{"compound": "gaseous IrCp(CNMe)", "system": "name: (cyclopentadienyl)(methyl isocyanide)iridium", "method": "ωB97M-V//ωB97X-D3(BJ)", "remark": "a ground state's spin is unsure", "ΔE_elec(singlet − triplet) [eV]": 0.09}
{"compound": "gaseous Ni(EtCp)⁺", "system": "triplet, cation of: (ethylcyclopentadienyl)nickel", "method": "B2GP-PLYP-D3(BJ)//ωB97X-D3(BJ)", "remark": "the singlet is spin-contaminated, so the true gap is probably about twice this; a ground state's spin is unsure", "ΔE_elec(singlet − triplet) [eV]": -0.13}
{"compound": "gaseous TaCl(NH2)⁺", "system": "triplet, cation of: amidochlorotantalum", "method": "r2SCAN-D4//ωB97X-D3(BJ)", "remark": "the singlet is spin-contaminated, so the true gap is probably about twice this; a ground state's spin is unsure", "ΔE_elec(singlet − triplet) [eV]": 0.14}
{"compound": "gaseous MoI5⁻", "system": "triplet, anion of: molybdenum pentaiodide", "method": "B2GP-PLYP-D3(BJ)//ωB97X-D3(BJ)", "remark": "the singlet is spin-contaminated, so the true gap is probably about twice this", "ΔE_elec(singlet − triplet) [eV]": 0.33}
{"compound": "gaseous ZrHCl2⁻", "system": "triplet, anion of: dichlorohydridozirconium", "method": "r2SCAN-D4//ωB97X-D3(BJ)", "remark": "the singlet is spin-contaminated, so the true gap may differ much; a ground state's spin is unsure", "ΔE_elec(singlet − triplet) [eV]": 0.06}
{"compound": "gaseous N(OH)", "system": "name: hydroxonitrogen", "method": "PBE0-D3(BJ)//ωB97X-D3(BJ)", "remark": "the singlet is spin-contaminated, so the true gap may differ much", "ΔE_elec(singlet − triplet) [eV]": 0.37}
{"compound": "gaseous BO2⁺", "system": "triplet, cation of: boron dioxide", "method": "B2GP-PLYP-D3(BJ)//ωB97X-D3(BJ)", "remark": "the singlet is spin-contaminated, so the true gap is probably about twice this", "ΔE_elec(singlet − triplet) [eV]": 0.16}
{"compound": "gaseous IrF2(OH)", "system": "name: difluoro(hydroxo)iridium", "method": "r2SCAN-D4//ωB97X-D3(BJ)", "ΔE_elec(singlet − triplet) [eV]": 0.24}
{"compound": "gaseous IrCp(CO)", "system": "name: carbonyl(cyclopentadienyl)iridium", "method": "B2GP-PLYP-D3(BJ)//ωB97X-D3(BJ)", "remark": "the singlet is spin-contaminated, so the true gap may differ much; a ground state's spin is unsure", "ΔE_elec(singlet − triplet) [eV]": 0.03}
{"compound": "gaseous WCl2(NH2)⁻", "system": "triplet, anion of: amidodichlorotungsten", "method": "B2GP-PLYP-D3(BJ)//ωB97X-D3(BJ)", "remark": "the singlet is spin-contaminated, so the true gap is probably about twice this; a ground state's spin is unsure", "ΔE_elec(singlet − triplet) [eV]": 0.37}
{"compound": "gaseous TaEtCl3⁻", "system": "triplet, anion of: trichloro(ethyl)tantalum", "method": "PBE0-D3(BJ)//ωB97X-D3(BJ)", "remark": "the singlet is spin-contaminated, so the true gap may differ much; a ground state's spin is unsure", "ΔE_elec(singlet − triplet) [eV]": 0.20}
{"compound": "gaseous Ru(Me-amd)(CO)⁻", "system": "triplet, anion of: carbonyl(N,N'-dimethylacetamidinato)ruthenium", "method": "r2SCAN-D4//ωB97X-D3(BJ)", "remark": "the singlet is spin-contaminated, so the true gap may differ much", "ΔE_elec(singlet − triplet) [eV]": 0.14}
{"compound": "gaseous WCl5(OMe2)⁻", "system": "triplet, anion of: pentachloro(dimethyl ether)tungsten", "method": "ωB97M-V//ωB97X-D3(BJ)", "remark": "the singlet is spin-contaminated, so the true gap is probably about twice this", "ΔE_elec(singlet − triplet) [eV]": 0.33}
{"compound": "gaseous MoCp(OMe)2⁻", "system": "triplet, anion of: (cyclopentadienyl)dimethoxomolybdenum", "method": "ωB97M-V//ωB97X-D3(BJ)", "ΔE_elec(singlet − triplet) [eV]": 0.15}
{"compound": "gaseous RuCl2Br⁺", "system": "triplet, cation of: bromodichlororuthenium", "method": "r2SCAN-D4//ωB97X-D3(BJ)", "remark": "the singlet is spin-contaminated, so the true gap is probably about twice this; a ground state's spin is unsure", "ΔE_elec(singlet − triplet) [eV]": 0.37}
{"compound": "gaseous MoMeCl3", "system": "name: trichloro(methyl)molybdenum", "method": "r2SCAN-D4//ωB97X-D3(BJ)", "remark": "the singlet is spin-contaminated, so the true gap is probably about twice this", "ΔE_elec(singlet − triplet) [eV]": 0.43}
{"compound": "gaseous TaH2Cl", "system": "name: chlorodihydridotantalum", "method": "ωB97M-V//ωB97X-D3(BJ)", "remark": "the singlet is spin-contaminated, so the true gap is probably about twice this", "ΔE_elec(singlet − triplet) [eV]": 0.21}
{"compound": "gaseous W(NH2)3⁻", "system": "triplet, anion of: triamidotungsten", "method": "B2GP-PLYP-D3(BJ)//ωB97X-D3(BJ)", "remark": "the singlet is spin-contaminated, so the true gap is probably about twice this; spin-contaminated", "ΔE_elec(singlet − triplet) [eV]": 0.20}
{"compound": "gaseous AsS⁻", "system": "triplet, anion of: arsenic monosulfide", "method": "B2GP-PLYP-D3(BJ)//ωB97X-D3(BJ)", "remark": "the singlet is spin-contaminated, so the true gap is probably about twice this", "ΔE_elec(singlet − triplet) [eV]": 0.23}
{"compound": "gaseous Ir(chd)⁻", "system": "triplet, anion of: (1,3-cyclohexadiene)iridium", "method": "ωB97M-V//ωB97X-D3(BJ)", "ΔE_elec(singlet − triplet) [eV]": 0.22}
{"compound": "gaseous NiH⁺", "system": "triplet, cation of: nickel monohydride", "method": "r2SCAN-D4//ωB97X-D3(BJ)", "remark": "the singlet is spin-contaminated, so the true gap may differ much", "ΔE_elec(singlet − triplet) [eV]": 0.57}
{"compound": "gaseous Cu(CO)2⁻", "system": "triplet, anion of: dicarbonylcopper", "method": "ωB97M-V//ωB97X-D3(BJ)", "remark": "the singlet is spin-contaminated, so the true gap is probably about twice this", "ΔE_elec(singlet − triplet) [eV]": 0.12}
{"compound": "gaseous W(O)H⁻", "system": "triplet, anion of: hydridooxotungsten", "method": "ωB97M-V//ωB97X-D3(BJ)", "remark": "the singlet is spin-contaminated, so the true gap is probably about twice this", "ΔE_elec(singlet − triplet) [eV]": 0.31}
{"compound": "gaseous RuOF3⁺", "system": "triplet, cation of: trifluorooxoruthenium", "method": "r2SCAN-D4//ωB97X-D3(BJ)", "remark": "the singlet is spin-contaminated, so the true gap is probably about twice this", "ΔE_elec(singlet − triplet) [eV]": 0.27}
{"compound": "gaseous GaO2⁺", "system": "triplet, cation of: gallium dioxide", "method": "B2GP-PLYP-D3(BJ)//ωB97X-D3(BJ)", "remark": "the singlet is spin-contaminated, so the true gap is probably about twice this; a ground state's spin is unsure", "ΔE_elec(singlet − triplet) [eV]": 0.01}
{"compound": "gaseous Sn(acac)⁻", "system": "triplet, anion of: (acetylacetonato)tin", "method": "r2SCAN-D4//ωB97X-D3(BJ)", "remark": "the singlet is spin-contaminated, so the true gap is probably about twice this; a ground state's spin is unsure", "ΔE_elec(singlet − triplet) [eV]": 0.04}
{"compound": "gaseous SbClBr⁻", "system": "triplet, anion of: bromochloroantimony", "method": "B2GP-PLYP-D3(BJ)//ωB97X-D3(BJ)", "remark": "a ground state's spin is unsure", "ΔE_elec(singlet − triplet) [eV]": 0.02}
{"compound": "gaseous ZrMeCl", "system": "name: chloro(methyl)zirconium", "method": "ωB97M-V//ωB97X-D3(BJ)", "remark": "the singlet is spin-contaminated, so the true gap may differ much; a ground state's spin is unsure", "ΔE_elec(singlet − triplet) [eV]": 0.05}
{"compound": "gaseous ZrH3⁻", "system": "triplet, anion of: zirconium trihydride", "method": "r2SCAN-D4//ωB97X-D3(BJ)", "remark": "the singlet is spin-contaminated, so the true gap may differ much; a ground state's spin is unsure", "ΔE_elec(singlet − triplet) [eV]": 0.04}
{"compound": "gaseous PdCp⁺", "system": "triplet, cation of: (cyclopentadienyl)palladium", "method": "r2SCAN-D4//ωB97X-D3(BJ)", "remark": "the singlet is spin-contaminated, so the true gap is probably about twice this", "ΔE_elec(singlet − triplet) [eV]": 0.18}
{"compound": "gaseous EtCp⁺", "system": "triplet, cation of: ethylcyclopentadienyl radical", "method": "B2GP-PLYP-D3(BJ)//ωB97X-D3(BJ)", "remark": "the singlet is spin-contaminated, so the true gap may differ much; a ground state's spin is unsure", "ΔE_elec(singlet − triplet) [eV]": 0.18}
{"compound": "gaseous MoCp(CO)2⁺", "system": "triplet, cation of: dicarbonyl(cyclopentadienyl)molybdenum", "method": "ωB97M-V//ωB97X-D3(BJ)", "remark": "the singlet is spin-contaminated, so the true gap may differ much; a ground state's spin is unsure", "ΔE_elec(singlet − triplet) [eV]": 0.06}